First-principles data

Zn(OH)2·H2O [P1] by DFT-r2SCAN => maximum electromechanical coupling coefficient k_t² 13.6 %, piezoelectric charge coefficient d33 along the direction of its maximum 11.7 pC/N, piezoelectric coefficient e33 along the direction of its maximum 0.54 C/m2, largest thin-film transverse piezoelectric coefficient e31,f 0.27 C/m2, g33,max 255.2 mV m/N, maximum energy harvesting figure of merit e31,f²/ε 1.5 GPa
trigonal Zn₃Li₅NaS₆ [P31m, No. 157] by DFT-r2SCAN => maximum electromechanical coupling coefficient k_t² 12.7 %, piezoelectric charge coefficient d33 along the direction of its maximum 26.5 pC/N, piezoelectric coefficient e33 along the direction of its maximum 0.79 C/m2, largest thin-film transverse piezoelectric coefficient e31,f 0.47 C/m2, g33,max 239.2 mV m/N, hydrostatic piezoelectric coefficient dh 15.4 pC/N
beta-GaN by DFT-r2SCAN => maximum electromechanical coupling coefficient k_t² 0.5 %, piezoelectric charge coefficient d33 along the direction of its maximum 1.3 pC/N, piezoelectric coefficient e33 along the direction of its maximum 0.41 C/m2, largest thin-film transverse piezoelectric coefficient e31,f 0.36 C/m2, g33,max 14.4 mV m/N, maximum energy harvesting figure of merit e31,f²/ε 1.4 GPa
SiO2 [Pna21] by DFT-r2SCAN => maximum electromechanical coupling coefficient k_t² 1.8 %, piezoelectric charge coefficient d33 along the direction of its maximum 2.8 pC/N, piezoelectric coefficient e33 along the direction of its maximum 0.21 C/m2, largest thin-film transverse piezoelectric coefficient e31,f 0.14 C/m2, g33,max 80.0 mV m/N, maximum energy harvesting figure of merit e31,f²/ε 0.6 GPa